DFT results

PBE+D3(BJ) gives the Li-Mg-Ga-Ag compound Li4Mg8GaAg3 [Pm-3m] (remark: doubtful: it includes the strain energy of another functional's geometry) an enthalpy of mixing ΔH_mix from the Fm-3m end members LiMg2Ag and LiMg2Ga of -11.09 meV atom⁻¹.